First-principles data

crystal; case; method; remark; activation energy of the reverse reaction [eV]; energy of the final state relative to the initial state [eV]
O vacancy near the interface in HfO2/SiO2/Si(110); 2.0 Å into the amorphous SiO2 from interface 3, the second interface of SiO2 with HfO2, total charge +1, reaction: H in the O vacancy → the vacancy + H on a nearby anion; HISS; "one path at one site in one model; the products have a lower arrangement; not checked against measurements"; 0.47; 2.43